DFT results

| crystal | space group | system | method | quadrupole coupling eQVzz/h of ⁶⁹Ga [MHz] | net spin on the atom (in its Voronoi cell) [electrons] |
|---|---|---|---|---|---|
| gallium nitride | - | defect pair of a Ca atom occupying a Ga lattice site and a Zn atom occupying a Ga lattice site (Ca_{Ga}–Zn_{Ga}), charge -1, spin 1/2, about Cs symmetry, nucleus: Ga with 4 N at 1.94 to 1.95 Å, 3.35 Å from the atom with the most spin | DD-PBE0 on HSE06 geometries | 3.94 | -0.002 |
| beta-gallium oxide | C2/m | defect pair of a Ge atom occupying a Ga lattice site and a Zn atom occupying a Ga lattice site (Ge_{Ga}–Zn_{Ga}), charge +1, spin 1/2, on the Ga site with 4 O at a mean 1.84 Å and the Ga site with 4 O at a mean 1.84 Å, about C1 symmetry, nucleus: Ga with 4 O at 1.83 to 1.87 Å, 3.27 Å from the atom with the most spin | PBEsol on HSE06 geometries | 18.9 | -0.001 |